DFT results

Q: What does hybrid DFT (HSE06) give for Ga vacancy point defect near the junction of GaN(0001) and Al0.25Ga0.75N lattice-coherent with it in the plane (4.2 Å into Al0.25Ga0.75N from interface 1, Ga-face (0001) GaN against Al0.25Ga0.75N, site bonded to 4 N) (remark: one site in one model; this method missed its lab check)?
A: The isotropic 14N hyperfine parameter at the most spin-polarized atom in charge state 0 is 11.6 MHz.

Q: What does hybrid DFT (HSE06) give for the oxygen-vacancy–nitrogen complex near the interface of m-HfO2(001) grown on a-SiO2 (distance to interface 1 = 2.5 Å, in m-HfO2) (remark: one site in one model; this method missed its lab check)?
A: The isotropic 14N hyperfine parameter at the most spin-polarized atom in charge state +4 is 33.6 MHz.

Q: What does hybrid DFT (HSE06) give for Al-vacancy defect near the interface between Al2O3 and Al0.25Ga0.75N(0001) (3.4 Å into Al0.25Ga0.75N from interface 1, Ga-face Al0.25Ga0.75N (0001) / Al2O3, 4-fold N coordination) (remark: one site in one model; this method missed its lab check)?
A: The isotropic 14N hyperfine parameter at the most spin-polarized atom in charge state 0 is 10.7 MHz.

Task: estimate the hybrid DFT (HSE06) result for an Al vacancy near the interface of Si3N4 on the polar faces of Al0.25Ga0.75N (3.2 Å into the Al0.25Ga0.75N from interface 1, the metal face, (0001), of Al0.25Ga0.75N against Si3N4, site bonded to 4 N) (remark: one site in one model; the defect moves or rebonds away from this site; this method missed its lab check).
Answer: isotropic 14N hyperfine parameter at the most spin-polarized atom in charge state -1 18.1 MHz

Task: estimate the hybrid DFT (HSE06) result for O_i near the SiO2/Al0.25Ga0.75N interface, both polar faces of Al0.25Ga0.75N (5.1 Å into the Al0.25Ga0.75N from interface 2, the N face, (000-1), of Al0.25Ga0.75N against SiO2, bonded to 2 Al + 2 Ga at charge +2, bonded to 3 Al at charge -2) (remark: one site in one model; the defect moves or rebonds away from this site; this method missed its lab check).
Answer: isotropic 14N hyperfine parameter at the most spin-polarized atom in charge state +1 21.9 MHz

Task: estimate the hybrid DFT (HSE06) result for N_O near the a-Al2O3/a-InGaZnO4 interface (site in the amorphous InGaZnO4 film, 0.6 Å off interface 2, bonds to 1 aluminum, 1 gallium and 1 indium) (remark: one site in one model; this method missed its lab check).
Answer: isotropic 14N hyperfine parameter at the most spin-polarized atom in charge state +3 21.2 MHz

Q: What does hybrid DFT (HSE06) give for Ga vacancy point defect near the junction of GaN(0001) and Al0.5Ga0.5N lattice-coherent with it in the plane (GaN side of interface 2, the N-face (000-1) of GaN facing Al0.5Ga0.5N, 4.2 Å in, 4 N neighbours) (remark: one site in one model; the defect moves or rebonds away from this site; this method missed its lab check)?
A: The isotropic 14N hyperfine parameter at the most spin-polarized atom in charge state +2 is 66.3 MHz.

Task: estimate the hybrid DFT (HSE06) result for an O vacancy with 2 N in place of 2 O beside it near the interface of amorphous Al2O3 on amorphous InGaZn4O7 (0.1 Å into the amorphous Al2O3 from interface 1) (remark: one site in one model; involves a charge at which two N have bonded as N2 or its anion; the defect moves or rebonds away from this site; this method missed its lab check).
Answer: isotropic 14N hyperfine parameter at the most spin-polarized atom in charge state +5 11.1 MHz

Q: What does hybrid DFT (HSE06) give for an O vacancy with 2 neighboring O replaced by 2 N, near the a-HfO2/a-In2O3 interface (d_int = 0.6 Å (in a-In2O3, from interface #1)) (remark: one site in one model; this method missed its lab check)?
A: The isotropic 14N hyperfine parameter at the most spin-polarized atom in charge state +5 is 42.2 MHz.

Task: estimate the hybrid DFT (HSE06) result for V_Ga near the interface of Al2SiO5 with the (0001) face of GaN (6.1 Å into GaN from interface 1, Ga-face GaN (0001) / Al2SiO5, 4-fold N coordination) (remark: one site in one model; this method missed its lab check).
Answer: isotropic 14N hyperfine parameter at the most spin-polarized atom in charge state -1 18.5 MHz

Task: estimate the hybrid DFT (HSE06) result for N_O near the a-SiO2/a-InGaZnO4 interface (site in the amorphous InGaZnO4 film, 1.3 Å off interface 1, bonds to 1 gallium and 2 indium) (remark: one site in one model; this method missed its lab check).
Answer: isotropic 14N hyperfine parameter at the most spin-polarized atom in charge state 0 35.1 MHz

Q: What does hybrid DFT (HSE06) give for V_Ga near the interface of SiO2 with the (1-100) face of GaN (3.4 Å into the GaN from interface 2, site bonded to 4 N) (remark: one site in one model; this method missed its lab check)?
A: The isotropic 14N hyperfine parameter at the most spin-polarized atom in charge state -1 is 18.9 MHz.